First-principles data

K3CuSn4 (Pmmn, #59), 119Sn Mössbauer spectroscopy by r²SCAN -> average isomer shift relative to CaSnO3 or SnO2 2.29 mm/s
Ba3Zn2Sn3 (Cmcm, #63), 119Sn Mössbauer spectroscopy by r²SCAN -> average isomer shift relative to CaSnO3 or SnO2 2.01 mm/s
NaSn2 (C2/m, #12), 119Sn Mössbauer spectroscopy by r²SCAN -> average isomer shift relative to CaSnO3 or SnO2 2.22 mm/s
Sn4SiAs6 (Cc, #9), 119Sn Mössbauer spectroscopy by r2SCAN+rVV10 -> average isomer shift relative to CaSnO3 or SnO2 2.25 mm/s
La6Al2Sn (Immm, #71), 119Sn Mössbauer spectroscopy by r²SCAN -> average isomer shift relative to CaSnO3 or SnO2 1.89 mm/s
Ba2Mg3GaSn4 (P-4m2, #115), 119Sn Mössbauer spectroscopy by r²SCAN -> average isomer shift relative to CaSnO3 or SnO2 2.06 mm/s
La3BiSn4O14 (R-3m, #166), 119Sn Mössbauer spectroscopy by r²SCAN -> average isomer shift relative to CaSnO3 or SnO2 0.13 mm/s
Rh2AgSn4 (R-3m), 119Sn Mössbauer spectrum by r²SCAN -> average isomer shift relative to CaSnO3 or SnO2 1.89 mm/s
Hf10AuSn7 (P-31m, #162), 119Sn Mössbauer spectroscopy by r²SCAN -> average isomer shift relative to CaSnO3 or SnO2 1.66 mm/s
BaSnO3 (R-3m), 119Sn Mössbauer spectrum by r²SCAN -> average isomer shift relative to CaSnO3 or SnO2 0.21 mm/s
CdZnSn2As4 (I-4, #82), 119Sn Mössbauer spectroscopy by r2SCAN+rVV10 -> average isomer shift relative to CaSnO3 or SnO2 1.80 mm/s
CsMnSn3O8 (P1, #1), 119Sn Mössbauer spectroscopy by r²SCAN -> average isomer shift relative to CaSnO3 or SnO2 0.21 mm/s
LaZnSn2 (P4/nmm, #129), 119Sn Mössbauer spectroscopy by r²SCAN -> average isomer shift relative to CaSnO3 or SnO2 2.17 mm/s
PbSn3Te4 (Cmmm, #65), 119Sn Mössbauer spectroscopy by r2SCAN+rVV10 -> average isomer shift relative to CaSnO3 or SnO2 3.54 mm/s
CaIrSn5 (P4/mmm, #123), 119Sn Mössbauer spectroscopy by r²SCAN -> average isomer shift relative to CaSnO3 or SnO2 2.34 mm/s
Ca5Sn3H (I4/mcm, #140), 119Sn Mössbauer spectroscopy by r²SCAN -> average isomer shift relative to CaSnO3 or SnO2 1.90 mm/s